## MgLaRhSi2 [I-4m2], Sb substituting for Si, 1 in 10
optB86b-vdW results
remark: doubtful: it includes the strain energy of another functional's geometry
energy of substitution: 0.00 eV

## IrPtPd<sub>4</sub>Ge<sub>8</sub> [P-1]
GGA-PBEsol results
volume per atom: 16.6 Å^3/atom

## strontium thiogallate [I422]
HSE12 results
volume per atom: 23.8 Å^3/atom

## MgCuP [P6<sub>3</sub>/mmc], gold on the magnesium site (Au<sub>Mg</sub>), 1 in 24
r²SCAN+SOC results
D(E) averaged from about 0.4 eV below to about 0.4 eV above E<sub>F</sub>: 0.090 states/eV per atom

## Nb4W3 [P1], neutral W-on-Nb antisite (site 2 of 4), 35-atom cell
GGA-PBEsol results
remark: doubtful: it relaxed to a cell whose proportions differ from the given one's by over 8%
D(E) averaged from about 0.4 eV below to about 0.4 eV above E<sub>F</sub>: 0.747 states/eV per atom

## MoW<sub>2</sub>Mn<sub>6</sub>Si<sub>3</sub> [C2/m]
r²SCAN results
D(E) averaged from about 0.4 eV below to about 0.4 eV above E<sub>F</sub>: 0.454 states/eV per atom
shear modulus (VRH average): 156.2 GPa
Young's modulus (Voigt–Reuss–Hill average): 396.6 GPa
WMn<sub>2</sub>Si–MoMn<sub>2</sub>Si mixing energy (P4/mmm endmembers as reference): 0.340 meV per atom
Poisson's ratio (Voigt–Reuss–Hill average): 0.270
longitudinal sound speed in the polycrystalline material: 6.969 km s⁻¹

## chalcopyrite MgSnSb<sub>2</sub>
MACE-MPA-0 (machine-learned potential) results
compression modulus: 44 GPa

## Ba<sub>2</sub>NiN<sub>2</sub> (001) surface [I4/mmm], 18.9 Å film
HSE results
ionization potential: 2.16 eV

## Cd<sub>2</sub>HgZn<sub>2</sub>Se<sub>5</sub> (11-20) surface [R3m], 8.3 Å film
HISS results
calculated band gap: 2.45 eV

## U<sub>2</sub>Ni<sub>2</sub>In [P4/mbm], aluminum on the indium site (Al<sub>In</sub>), 1 in 6
HSE results
remark: doubtful: it includes the strain energy of another functional's geometry
energy of substitution: -0.30 eV

## Fe<sub>3</sub>Co<sub>4</sub> [I4/mmm]
EAM (force field) results
volume per atom: 11.3 Å^3/atom

## Ca<sub>4</sub>In<sub>2</sub>Ga<sub>2</sub>P<sub>3</sub>N [I4mm]
r²SCAN results
heat of formation: -0.79 eV per atom

## Y<sub>3</sub>Pt<sub>2</sub>AgIn<sub>3</sub> [P31m], neutral indium self-interstitial (In<sub>i</sub>), 27-atom cell, from the pure elements
r²SCAN results
energy of formation: 2.59 eV

## Cs<sub>3</sub>Au<sub>2</sub>Br (110) surface [P4/mmm], 11.9 Å film
HSE results
calculated lowest direct bandgap: 2.403 eV

## YSi3 [I4/mmm], Bi substituting for Y (12-fold site), 1 in 8
HSE results
remark: doubtful
energy of substitution: 4.68 eV

## TaNb<sub>5</sub>C<sub>6</sub> [R32], sulfur on the carbon site (S<sub>C</sub>) (site 3 of 3), 1 in 12
r²SCAN results
D(E) averaged from about 0.4 eV below to about 0.4 eV above E<sub>F</sub>: 0.453 states/eV per atom

## ferroelectric lithium niobate [R3c], indium on the niobium site (In<sub>Nb</sub>), 1 in 8
RS-DDH results
calculated largest gap near E<sub>F</sub>: 2.991 eV
calculated energy of the lowest unoccupied state relative to the highest occupied state: 1.684 eV
M<sub>tot</sub> per cell: 2 μB
highest spin moment of any atom: 0.573 μB
measured: undoped LiNbO3 (trigonal, R3c): band gap 4.0 eV

## TaPd<sub>3</sub> (10-10) surface [P6<sub>3</sub>/mmc], 14.2 Å film
r²SCAN+SOC results
vacuum work function: 4.76 eV

## MgLa<sub>2</sub>Y [C2/m], neutral lanthanum vacancy (V<sub>La</sub>) (13-fold site), 32-atom cell, from the pure elements
GGA-PBEsol results
energy of formation: 1.78 eV

## Ti<sub>3</sub>In [Pm-3n], magnesium on the indium site (Mg<sub>In</sub>), 1 in 8
r²SCAN results
cell length a: 5.234 Å
⟨d⟩ from the doped site to its 12 NNs: 2.927 Å
volumetric strain based on volume per atom: 0.032 %

## barium iridate (10-10) surface [P6<sub>3</sub>mc], 9.9 Å film
GGA-PBEsol results
E<sub>surf</sub>: 0.48 J/m^2

## B11 TiAg [P4/nmm], W substituting for Ti, 1 in 16
HSEsol results
D(E) averaged from about 0.4 eV below to about 0.4 eV above E<sub>F</sub>: 0.432 states/eV per atom

## alpha-cristobalite aluminum phosphate, lead on the aluminum site (Pb<sub>Al</sub>), 1 in 4
r²SCAN results
cell length a: 7.022 Å
b: 7.373 Å
lattice constant c: 7.351 Å
⟨d⟩ from the doped site to its 4 NNs: 2.211 Å
volumetric strain based on volume per atom: 7.750 %

## InGeS3, neutral In vacancy in a sheet, 30-atom cell
r²SCAN results
separation of the outermost nuclei along the surface normal: 8.531 Å
mean outward NN displacement Δr around the defect: -0.047 Å
maximum host-atom displacement: 0.393 Å

## Zr<sub>2</sub>TiCo<sub>3</sub>Cu<sub>6</sub> [Fmmm]
DFT-LDA results
calculated band gap: 0.00 eV

## NpOS [P4/nmm]
HSE results
remark: doubtful
calculated band gap: 0.00 eV

## Ge2SeTe [R3m], sheet, 1 layer
vdW-DF-cx results
remark: doubtful
E<sub>vac</sub> − E<sub>CBM</sub>: 3.32 eV

## InSnSe<sub>3</sub> (001) surface [P-1], 7.2 Å film
HSE results
calculated band gap: 2.14 eV

## Zr<sub>3</sub>GeN [Cmcm], oxygen on the nitrogen site (O<sub>N</sub>), 1 in 6
TM results
remark: doubtful: it includes the strain energy of another functional's geometry
energy of substitution: -1.70 eV

## Hf<sub>2</sub>Co<sub>6</sub>B (111) surface [Fm-3m], 8.6 Å film
r²SCAN results
average distance from each atom to its closest neighbor: 2.096 Å
slab thickness d between the centres of the outermost atoms: 6.605 Å
min. internuclear distance: 1.938 Å

## LaPt<sub>4</sub>CuGa<sub>2</sub> (11-20) surface [R-3m], 8.5 Å film
GGA-PBEsol results
vacuum work function: 4.54 eV

## TiZr4In [P2/m]
HSE results
D(E) averaged from about 0.4 eV below to about 0.4 eV above E<sub>F</sub>: 0.926 states/eV per atom